tetragonal AuIr<sub>5</sub> in P4/mmm, #123 / PET-OMAD-S (machine-learned potential) / average volume per atom: 14.5 Å³ per atom
orthorhombic Lu<sub>3</sub>NbO<sub>7</sub> in Pnma, #62 / MACE-MPA-0 (machine-learned potential) / modulus of rigidity (Hill average): 66.90 GPa / E<sub>VRH</sub>: 173.1 GPa / Poisson's ratio (Hill): 0.294 / v<sub>L</sub> (polycrystal): 5.191 km/s / transverse wave speed c<sub>T</sub> in a polycrystalline solid: 2.804 km/s / Debye temperature from elastic constants: 396.8 K
rhombohedral GaIn<sub>3</sub>Se<sub>4</sub> in R3m, #160, biaxially strained by -1% in the (0001) plane / GW (G₀W₀@r2SCAN) / calculated direct band gap: 1.699 eV
GaAl3AsSb3 in P3m1, +1% biaxial strain in the (10-10) plane / r2SCAN (remark: doubtful: the k-mesh, or the interpolation on it, may be too coarse) / mean density of states in a window of roughly ±0.2 eV centred on E<sub>F</sub>: 0.021 states/eV per atom
monoclinic Ge<sub>5</sub>Se<sub>8</sub>Sn<sub>3</sub> in Cm, #8, Cm ordering, 25% unlike pairs / rev-vdW-DF2 / calculated direct band gap: 0.804 eV
orthorhombic Pd<sub>5</sub>Ti<sub>2</sub>Zr in Imm2, #44 / HSE06 / mean density of states in a window of roughly ±0.4 eV centred on E<sub>F</sub>: 0.466 states/eV per atom
tetragonal GaHg<sub>2</sub>NaS<sub>4</sub> in I-42m, #121, biaxially strained by +1.5% in the (001) plane / SOGGA / calculated energy band gap: 0.69 eV
triclinic C<sub>14</sub>H<sub>16</sub>N<sub>2</sub>Se<sub>6</sub> in P-1, #2, pressure: 4 GPa / rSCAN / average electron effective mass: 1.43 m₀
Mo2PtNiSi2 in F-43m / PET-OMat-S (machine-learned potential) / average volume per atom: 15.9 Å³ per atom
tetragonal Al<sub>4</sub>Ni in I4/m, #87, biaxially strained by +2.4% in the (001) plane / PET-OMat-S (machine-learned potential) / strain energy per atom: 6.919 meV per atom / average in-plane stress (tensile positive): 3.168 GPa
trigonal S<sub>2</sub>Se<sub>2</sub>SnTi in P-3m1, #164 / rVV10 / modulus of rigidity (Hill average): 17.67 GPa / E<sub>VRH</sub>: 45.60 GPa / C<sub>11</sub>: 106.9 GPa / C<sub>12</sub>: 29.23 GPa / C<sub>13</sub>: 15.21 GPa / C<sub>33</sub>: 38.41 GPa
ordered Bi₂S₀.₅Se₀.₅Te₂ in Cm / HSE06+D3(BJ) / calculated energy band gap: 1.11 eV